Simulation summary

Crystal & Space group & Functional & Result \\
\hline
La2Cu4Al3Sn & P-4m2, no. 115 & r²SCAN & hyperbolic window width 0.00 eV; mean interband ε″ (800–2500 nm) 28 \\
LiRuCl6 & C2/m, no. 12 & r²SCAN+rVV10 & EFG tensor eigenvalue V_zz for Li 0.14 ×10²¹ V/m²; lithium electric field gradient (EFG) asymmetry parameter 0.12; magnitude of the Li quadrupole coupling constant 0.135 MHz; Li NQR frequency ν_NQR (highest line) 0.068 MHz; EFG tensor eigenvalue V_zz for Ru -2.68 ×10²¹ V/m²; ruthenium electric field gradient (EFG) asymmetry parameter 0.41 \\
α-ZrI2 & P2_1/m, no. 11 & r²SCAN with spin–orbit coupling & valence-band spin-splitting energy 0.00 meV; VB spin-splitting coefficient α 0.00 eV Å; conduction-band spin splitting Δ_c 0.00 meV; SOC-induced spin-splitting parameter α (conduction band) 0.00 eV Å \\
SrCaN & P21/m & r²SCAN+rVV10 & EFG tensor eigenvalue V_zz for Sr 2.52 ×10²¹ V/m²; strontium electric field gradient (EFG) asymmetry parameter 0.46; magnitude of the Sr quadrupole coupling constant 18.6 MHz; Sr NQR frequency ν_NQR (highest line) 3.04 MHz; EFG tensor eigenvalue V_zz for Ca 1.54 ×10²¹ V/m²; calcium electric field gradient (EFG) asymmetry parameter 0.73 \\